When the reaction AsH2C(CH3)3(g) → AsHC(CH3)3* + H* (dissociative adsorption) at the two atoms of one dimer (bare Si and bare Si) on clean Si(001)-2×1 (2.36 nm² cell) is calculated with RPBE//r2SCAN+rVV10 (remark: not checked against measurements), the adsorption energy before reaction (negative if bound) is -0.63 eV and the E(product) − E(separated reactants) is -1.49 eV.
When CoH(PF3)4(a) + H(a) → Co(PF3)4(a) + H2(a) on CoSi2(111) (Si-terminated) is calculated with harmonic transition-state theory on r2SCAN+rVV10//rev-vdW-DF2 (remark: the same calculation in rev-vdW-DF2 missed its lab check on barriers; probably too high; only an estimate, as no saddle converged), the log10(kf/s⁻¹) at 200 °C, per site at unit coverages is -4.0, the log10(kf/s⁻¹) at 300 °C, per site at unit coverages is -0.6 and the log10(kf/s⁻¹) at 400 °C, per site at unit coverages is 1.9.
We ran LAK on r2SCAN geometries on an O atom (neighbours Ga at 1.85 Å (which has 4 O), Ga at 1.85 Å (3 O), Zn at 1.98 Å (5 O); 3.0 Å from the defect) at an O vacancy (charge +1; the missing O was bonded to 1 Ga and 2 Zn; nearest metals Ga at 1.8 Å, Zn at 2.0 Å, Zn at 2.3 Å, Zn at 3.1 Å and Zn at 3.1 Å) in amorphous indium gallium zinc oxide with an atomic ratio of In:Ga:Zn = 1:1:4 (remark: a learned potential made the glass; this form is never the stable one in HSE06) and found that its s-projected atomic spin population (PAW sphere) is 0.005 electrons and its p-orbital spin population in the atom's PAW sphere is 0.047 electrons.
When a 5-layer stack of MoS2 in AbA CaC AcA CaC AcA stacking (site letters run upward through the stack, cations lowercase and anions uppercase) is calculated with r2SCAN+rVV10 (remark: not checked against measurements), the average electrostatic potential at the atoms of layer 5 relative to those of layer 4 (layers numbered from the bottom) is -7.5 mV and the interlayer charge transfer (electrons moving from layer 4 up to layer 5) is 0.07 ×10¹² cm⁻².
We ran ωB97M-V//ωB97X-D3(BJ) on the electron-attachment-induced fragmentation of vapor-phase SiHFCl2 into SiHCl2⁻ and neutral F (remark: not checked against measurements) and found that its thermochemical onset at 0 K is 4.24 eV.
We ran HISS on substitutional silicon (Si_In) with additional hydrogen near the a-HfO2/a-In3GaZn2O8 heterointerface (3.3 Å into the a-In3GaZn2O8 from interface 1) (remark: one site in one model; not checked against measurements) and found that its dissociation energy for release of a free H atom, EF = E_VBM of a-In3GaZn2O8 is 5.61 eV, its binding energy Eb referenced to an isolated H atom, positive for a bound state, for the Fermi level at the middle of the amorphous In3GaZn2O8 band gap is 4.02 eV and its dissociation energy for release of a free H atom, EF = E_CBM of a-In3GaZn2O8 is 2.43 eV.
We ran ωB97M-V/SMD//B3LYP-D4 on the second intermediate in the aqueous cleavage of the Si-B bond of Si(OH)3-BH3⁻ (a cluster model of boron-doped silicon) by water (3 further explicit waters, in pure water, direct path with no adduct; at this point: with the bond whole) and found that its Si-B Wiberg bond order (bond to the leaving group) is 0.19, its IAO atomic charge at the Si centre is 1.84 e and its net atomic charge of the leaving B from IAO population analysis is -0.34 e.
When the aqueous half-reaction [MoOF3(HF)(H2O)] + H⁺ + e⁻ ⇌ [MoF4(H2O)2] is calculated with ωB97M-V/C-PCM//B3LYP-D4 with no outer waters (remark: the same calculation in ωB97M-V/SMD missed its lab check; a structure keeps a stray imaginary mode), the standard redox potential (vs. SHE) is 0.35 V.
We ran rev-vdW-DF2 on the reaction H2* + Br* → HBr* + H* on Si-terminated hexagonal MoSi2(10-11) (remark: not checked against measurements; the surface itself rearranges) and found that its reaction energy for separately adsorbed reactants and products is 0.78 eV.
When gaseous SiFCl2Br (name: bromodichlorofluorosilane) is calculated with ωB97M-V//ωB97X-D3(BJ), the energy change of the cation on relaxation from the neutral geometry is -0.46 eV.
We ran CCSD(T)//ωB97X-D3(BJ) on H⁻ formation from gaseous CH2FCHF2 by electron-induced ion-pair dissociation, leaving CHF2CHF⁺ (parent molecule: 1,1,2-trifluoroethane) (remark: not checked against measurements) and found that its thermochemical onset at 0 K is 12.85 eV.
When an O atom (bonded to 3 In and 1 Zn; 3.49 Å from the defect) at an O vacancy (charge +2; the missing O was bonded to 1 In, 2 Ga and 1 Zn; nearest metals In at 2.2 Å, Ga at 2.2 Å, Ga at 2.4 Å, Zn at 3.1 Å and Ga at 3.2 Å) in amorphous indium gallium zinc oxide with an atomic ratio of In:Ga:Zn = 4:2:3 is calculated with HSE06 on r2SCAN geometries (remark: such values missed their lab check; a learned potential made the glass; the structure isn't a minimum in HSE06), the electric quadrupole coupling constant C_Q of the O-17 nucleus is 2.93 MHz.